Calculated properties

AlAs (F-43m), in uniaxial strain normal to (100), lateral lattice held; r²SCAN; Al-As bond length (most elongated bond of this type) under a tensile strain of 33% 2.754 angstrom; Al-As bond length (most elongated bond of this type) under a tensile strain of 36% 2.784 angstrom; Al-As bond length (most elongated bond of this type) under a tensile strain of 39% 2.813 angstrom; Al-As bond length (most elongated bond of this type) under a tensile strain of 42% 2.843 angstrom; Al-As bond length (most elongated bond of this type) under a tensile strain of 45% 2.874 angstrom